First-principles data

surface dissociation step TiF₂* + * → TiF* + F* on Si/Ti-terminated Ti₅Si₃(0001) | rev-vdW-DF2 (remark: the program warned about an electronic state) | Ti-F distance in the transition state (breaking bond) 3.45 Å | magnitude of the transition state's imaginary frequency (rigid slab) 87 cm-1 | net Bader charge on the adsorbate in the transition state -0.33 e | zero-point correction to the forward barrier -0.02 eV
zinc-blende InAs (F4̄3m), strontium substituting for indium | DFT-HSE06 (remark: spin-orbit coupling matters here, and is left out; this method missed its lab check) | transition level above valence band (0/-1) 0.24 eV | transition level below conduction band (0/-1) 0.19 eV